DFT results

1. Ti3HgN (Pm-3m): DFT-PBEsol formation energy -1.01 eV per atom
2. Ba₂Fe₂Al₂H₁₃ (P3m1): DFT (r2SCAN) formation energy -0.31 eV per atom
3. YIr₂BeB₂ (Cmmm): DFT (r2SCAN) formation energy -0.56 eV per atom
4. B14Se5 (C2): r²SCAN+rVV10 formation energy -0.16 eV per atom
5. RbAg₂VSe₄ (I4̄2m): r²SCAN+rVV10 formation energy -0.63 eV per atom
6. Li2GaAlO4 (P2/m): DFT-PBE formation energy -2.31 eV per atom
7. Sc₂SnTe (R3̄m): DFT-PBE formation energy -0.87 eV per atom
8. K2PtAt6 (P21/c): r²SCAN+rVV10 formation energy -0.71 eV per atom
9. Cs₂CdZnCl₆ (Fm3̄m): r²SCAN+rVV10 formation energy -1.84 eV per atom
10. LiAgTe (P4/nmm): r²SCAN+rVV10 formation energy -0.59 eV per atom
11. KAg2CuO4 (P4/mmm): DFT (r2SCAN) formation energy -0.60 eV per atom
12. Hf3Pt3Si2 (Cmcm): DFT-PBE formation energy -0.97 eV per atom
13. CsNaRuO₃ (Cmcm): DFT (r2SCAN) formation energy -1.38 eV per atom
14. RbCu₂I₃ (Cmcm): rev-vdW-DF2 formation energy -0.60 eV per atom
15. LiTiRuGa (F4̄3m): DFT (r2SCAN) formation energy -0.42 eV per atom
16. K₂PbO₂F₂ (I4/mmm): r²SCAN+rVV10 formation energy -2.05 eV per atom
17. La₂Mn₂I (P6₃/mmc): DFT (r2SCAN) formation energy -0.52 eV per atom
18. K₂PtI₆ (P4/mnc): r²SCAN+rVV10 formation energy -0.88 eV per atom
19. K₅Mo₁₁O₃₁ (Amm2): DFT (r2SCAN) formation energy -2.18 eV per atom
20. Rb₂FeO₃ (Fmmm): r²SCAN+U formation energy -1.50 eV per atom
21. K₂CuRhCl₆ (Fm3̄m): r²SCAN+rVV10 formation energy -1.43 eV per atom
22. PbHg₂CdF₆ (P4/nmm): DFT (r2SCAN) formation energy -2.04 eV per atom
23. La₃Al (I4̄): DFT (r2SCAN) formation energy -0.18 eV per atom
24. Ca₂(SeO₃)(SeO₄) (P1̄): r²SCANh formation energy -1.91 eV per atom
25. Li₃Fe₂O₅ (P1̄): r²SCAN+U formation energy -1.88 eV per atom
26. Rb(HF)F·H₂O (Pc): r²SCAN+rVV10 formation energy -1.83 eV per atom
27. Ba₂LuPaO₆ (R3̄): DFT (r2SCAN) formation energy -3.65 eV per atom
28. MgSnO₃ (R3c): DFT-PBE formation energy -2.05 eV per atom
29. TlBa₂La₂Cu₂O₉ (I4/mmm): DFT (r2SCAN) formation energy -2.25 eV per atom
30. Sc₃Cu₄Ge₂ (P6̄2m), treated as non-magnetic: DFT (r2SCAN) formation energy -0.56 eV per atom
31. Na₄BaP₂ (R3̄m): LAK formation energy -0.66 eV per atom
32. AgAsH4S4 (C2): DFT (r2SCAN) formation energy -0.11 eV per atom